{"compound": "RhF on Si-terminated MnP-type RhSi(011), axes b < a < c", "method": "rev-vdW-DF2", "remark": "a bond is so stretched that an adsorbate may be little more than its pieces", "nearest-neighbour Rh_ads–Si_surf distance [Å]": 2.20, "shortest Rh(adsorbate)–Rh(surface) bond length [Å]": 2.71, "nearest-neighbour F_ads–Si_surf distance [Å]": 1.67}